First-principles data

La₂NiAlO₆ [P4/mmm] was studied in PBE (remark: doubtful), where its near-Fermi-level density of states (DOS, window half-width ≈ 0.2 eV) equals 0.098 states/eV per atom, its near-EF spin polarization equals 2.40 % and its largest local magnetic moment (spin contribution) equals 0.228 Bohr magnetons.

Within revTPSS, BaCd2Sb2 [P-3m1] is found to have a near-Fermi-level density of states (DOS, window half-width ≈ 0.2 eV) of 0.030 states/eV per atom.

Within r2SCAN, Hf3Co3GeSi2 [P-6] (on the lattice of Ti3Co3GeSi2) is found to have a near-Fermi-level density of states (DOS, window half-width ≈ 0.2 eV) of 0.552 states/eV per atom.

Within SCAN, NiTeSe [P3m1] is found to have a near-Fermi-level density of states (DOS, window half-width ≈ 0.2 eV) of 0.447 states/eV per atom and an average vF of 5.709 10⁵ m/s.

Ba2RuNbO6 [P4/mmm] was studied in LDA (VWN), where its near-Fermi-level density of states (DOS, window half-width ≈ 0.2 eV) equals 0.418 states/eV per atom, its near-EF spin polarization equals -7.88 % and its largest local magnetic moment (spin contribution) equals 0.453 Bohr magnetons.

Within r2SCAN, Cu₂NF [P4̄m2] (under 10 GPa) is found to have a near-Fermi-level density of states (DOS, window half-width ≈ 0.2 eV) of 0.296 states/eV per atom and an average vF of 3.742 10⁵ m/s.

Within TPSS, VCrP8 [C2] is found to have a near-Fermi-level density of states (DOS, window half-width ≈ 0.2 eV) of 0.306 states/eV per atom.

fluorite-type PtSn2 [Fm-3m] was studied in WC, where its near-Fermi-level density of states (DOS, window half-width ≈ 0.2 eV) equals 0.357 states/eV per atom and its average vF equals 8.769 10⁵ m/s.

TiTa3 [R-3m] (on the lattice of TiMo3) was studied in PBE, where its near-Fermi-level density of states (DOS, window half-width ≈ 0.2 eV) equals 1.367 states/eV per atom and its average vF equals 4.545 10⁵ m/s.

TiSiC₂ [P6̄m2] was studied in r2SCAN, where its near-Fermi-level density of states (DOS, window half-width ≈ 0.2 eV) equals 0.091 states/eV per atom.

Within PBE, a sheet of HfSTe is found to have a near-Fermi-level density of states (DOS, window half-width ≈ 0.2 eV) of 0.182 states/eV per atom.

Within optB88-vdW, RuIrGeSi [P4mm] (+1% biaxial strain parallel to (001), zero out-of-plane strain) is found to have a near-Fermi-level density of states (DOS, window half-width ≈ 0.2 eV) of 0.587 states/eV per atom, an average vF of 4.132 10⁵ m/s, a total energy per atom referenced to zero strain of 4.147 meV atom⁻¹ and a mean in-plane normal stress in the tension-positive convention of 4.248 GPa.

Within r2SCAN, NbTiMoN3 [Amm2] is found to have a near-Fermi-level density of states (DOS, window half-width ≈ 0.2 eV) of 0.094 states/eV per atom.

Ta2S5 [I4/mmm] (at 3 GPa) was studied in PBEsol, where its near-Fermi-level density of states (DOS, window half-width ≈ 0.2 eV) equals 0.401 states/eV per atom and its ΔH relative to Cmmm equals 331.8 meV atom⁻¹.

Within revPBE, a sheet of VWS₂Se₂ (in the NbWS₂Se₂ lattice) is found to have a near-Fermi-level density of states (DOS, window half-width ≈ 0.2 eV) of 0.522 states/eV per atom.

Within LDA, Ti₂AgCu [P4mm] is found to have a near-Fermi-level density of states (DOS, window half-width ≈ 0.2 eV) of 0.561 states/eV per atom and an average vF of 3.883 10⁵ m/s.